{"formula": "Mg2ScTiIr2Zn2", "sg": "P-4m2", "xc": "r2SCAN", "electronic DOS in a window of about ±0.2 eV centered on the Fermi energy [states/eV per atom]": 0.591, "modulus of rigidity (Hill average) [GPa]": 49.71, "E_Hill [GPa]": 132.0, "elastic stiffness c11 [GPa]": 214.0, "elastic stiffness c12 [GPa]": 58.98, "elastic stiffness c13 [GPa]": 111.2}